Computed values

DFT (r2SCAN) run on Cr1 Mn4 Nb1 (F-43m, cubic) finished: unscreened free-electron (Drude) plasma energy = 1.97 eV, energy of the lowest plasmon mode = 16.19 eV, absorptance averaged over the solar spectrum in the opaque limit = 39 %, luminous transmittance T_lum for a 10 nm thin film = 17 %, average interband ε₂ between 800 and 2500 nm = 55
r2SCAN+rVV10 run on Hf3Te2 (I4/mmm) finished: L* value = 67, redness (a*) = -2, colour coordinate b* = -3, colour coordinate C* (CIELAB) = 4
DFT (r2SCAN) run on O6 Pu2 Tl1 (P-31m, trigonal) finished: local magnetic moment on O = -0.09 Bohr magnetons
DFT (r2SCAN) run on As2 Pd1 Y1 (I4/mmm, tetragonal) finished: Y 4d contribution to N(EF) in states per eV per Y atom = 0.51, Pd 4d contribution to N(EF) in states per eV per Pd atom = 0.72, As 4s contribution to N(EF) in states per eV per As atom = 0.028, As 4p contribution to N(EF) in states per eV per As atom = 0.57
r2SCAN+U run on Cr2 Fe1 O8 Sr1 (C2/m, monoclinic) finished: E_form = -2.05 eV atom⁻¹
hybrid DFT (HSE06) run on Br5 Cs2 Se1 Ta1 (I4mm, tetragonal) finished: calculated minimum direct band gap = 2.62 eV, calculated Eg (with SOC) = 2.47 eV, calculated minimum vertical band gap in the presence of SOC = 2.52 eV
r2SCAN+rVV10 run on As1 Ga1 Sr2 Te5 (Cmc2_1, orthorhombic) finished: hydrostatic pressure coefficient of the energy gap = 20.4 meV/GPa, calculated volumetric deformation potential of the energy gap = -0.77 eV, calculated derivative of the smallest direct gap with respect to ln V = -0.66 eV, hydrostatic bulk modulus = 37.6 GPa
r2SCAN+rVV10 run on Cl1 H1 Lu1 (R-3m, rhombohedral) finished: unscreened free-electron (Drude) plasma energy = 1.64 eV, smallest principal Drude plasma energy ħω_p = 0.42 eV, energy of the lowest plasmon mode = 3.99 eV, interband transition threshold = 0.43 eV, width of the transparency window above the plasmon = 1.77 eV, absorptance averaged over the solar spectrum in the opaque limit = 72 %
DFT (r2SCAN) run on Rh3Al (P63/mmc) finished: product of resistivity and electron mean free path along the least favourable axis = 13.7 ×10⁻¹⁶ Ω m²
hybrid DFT (HSE06) run on Cl8 K1 Li1 Y2 (P2/m, monoclinic) finished: calculated energy band gap = 5.53 eV
DFT (r2SCAN) run on Rh1 Zr1 (Pnma, orthorhombic) finished: average interband ε₂ between 800 and 2500 nm = 41
r2SCAN+rVV10 run on Y8GeBi3Te4 (R-3m) finished: DOS at EF with SOC = 0.38 per eV per atom
DFT (r2SCAN) run on Cu1 Hg1 O4 Ra2 (P4/mmm, tetragonal) finished: conduction-band effective mass = 0.89 m_0
DFT (r2SCAN) run on Au3 Sr7 (P6_3mc, hexagonal) finished: Sr 4d contribution to N(EF) in states per eV per Sr atom = 0.70, Au 5d contribution to N(EF) in states per eV per Au atom = 0.037
DFT (r2SCAN) run on Sr2Ag2NiO2Se2 (I4/mmm) finished: AFM–PM transition temperature TN = 185 K, magnetic ordering temperature in the mean-field approximation = 443 K, θCW = -391 K, spin wave (SW) bandwidth WSW = 136 meV, max. magnon speed = 57 km s⁻¹
DFT (r2SCAN) run on Ba1 Ca1 Sn3 (Cmcm, orthorhombic) finished: DOS(EF) = 0.31 per eV per atom
r2SCAN+U run on K3 O12 U4 (R-3m, rhombohedral) finished: magnetization M = 0.00 Bohr magnetons per atom
DFT (r2SCAN) run on Al2 Au1 Ir2 Ni1 Ti2 (P-4m2, tetragonal) finished: absorption cross section per particle volume (C_abs/V) for a small sphere immersed in water, 400 to 700 nm = 11 μm²/μm³, absorption cross section per particle volume (C_abs/V) for a small sphere immersed in water, 700 to 1350 nm = 2.9 μm²/μm³
DFT (r2SCAN) run on In1 La2 Pt4 Si3 (P-4m2, tetragonal) finished: EFG tensor eigenvalue Vzz for La = 7.39 ×10²¹ V/m², EFG asymmetry parameter η at the La site = 0.34, La NQCC (absolute value) = 36.8 MHz, La NQR frequency ν_NQR (highest line) = 7.79 MHz, EFG tensor eigenvalue Vzz for In = -9.48 ×10²¹ V/m², EFG asymmetry parameter η at the In site = 0.00
DFT (r2SCAN) run on Al4 Pt4 Y3 (Immm, orthorhombic) finished: calculated energy band gap = 0.00 eV
r2SCAN+rVV10 shifted to the HSE06 gap run on C18H15ClN4O2 (P-1, triclinic) finished: n(589 nm) at 37° from the a axis = 1.61, n(589 nm) at 56° from the a axis = 2.22, index of refraction at 589 nm along a principal axis tilted 38° from b = 3.73
r2SCAN+U+rVV10 shifted to the HSE06 gap run on Br8 Ca1 Mn1 Sn2 (P2/m, monoclinic) finished: real part of the refractive index for E ∥ b at 589 nm = 2.25, n(589 nm) at 35° from the a axis = 2.26, refractive index n for 589 nm light polarised at 35° to the c axis = 2.28
DFT (r2SCAN) run on Ir1 Sn4 Zn1 (C2/m, monoclinic) finished: Im ε_inter at ħω = 0.5 eV = 64, Im ε_inter at ħω = 0.75 eV = 43, Im ε_inter at ħω = 1 eV = 39, Im ε_inter at ħω = 1.25 eV = 34, Im ε_inter at ħω = 1.5 eV = 33, Im ε_inter at ħω = 2 eV = 31
DFT (r2SCAN) run on YPt4CuGa2 (R-3m) finished: unscreened free-electron (Drude) plasma energy = 5.01 eV, smallest principal Drude plasma energy ħω_p = 3.15 eV, energy of the lowest plasmon mode = 13.17 eV, plasmonic quality factor −ε1/ε2 at 633 nm = 0.32, absorptance averaged over the solar spectrum in the opaque limit = 36 %, luminous transmittance T_lum for a 10 nm thin film = 26 %
DFT (r2SCAN) run on Ba4 Bi1 O12 Sn3 (Im-3m, cubic) finished: E_form = -2.32 eV atom⁻¹
DFT (r2SCAN) run on Al1 C1 Sc2 Sn1 (P4/mmm, tetragonal) finished: DOS(EF) = 0.49 per eV per atom
DFT (r2SCAN) run on Ge1 Sc5 Se5 (C2/m, monoclinic) (remark: metallic, and in good metals electrons carry most of the heat) finished: Wiedemann–Franz electronic thermal conductivity at room temperature = 26 W m-1 K-1, ratio of bulk modulus to shear modulus = 1.45, longitudinal acoustic velocity = 5.44 km s⁻¹, shear-wave speed cs = 3.26 km s⁻¹, average speed of sound = 3.60 km s⁻¹, Debye temperature = 382 K, minimal lattice thermal conductivity (k_min) = 0.84 W m-1 K-1
DFT (r2SCAN) run on In1 Li4 S8 Sc3 (R-3m, rhombohedral) finished: average Bader charge of Li = 0.91 e, average Bader charge of Sc = 1.89 e, average Bader charge of In = 1.47 e, average Bader charge of S = -1.35 e
r2SCAN+U run on MgMn4Si8O22 (P1) finished: minimum silicon–oxygen bond distance d_min = 1.59 Å, minimum manganese–oxygen bond distance d_min = 1.83 Å, minimum magnesium–oxygen bond distance d_min = 1.99 Å
hybrid DFT (HSE06) run on Bi2 Ca1 O6 Rh1 (P2_1/c, monoclinic) finished: calculated energy band gap = 0.86 eV
DFT (r2SCAN) run on Zr3CuC (Cmcm) finished: B0 = 138 GPa
hybrid DFT (HSE06) run on Ba3 O9 Pt2 Zr1 (P6_3/mmc, hexagonal) finished: calculated energy band gap = 3.69 eV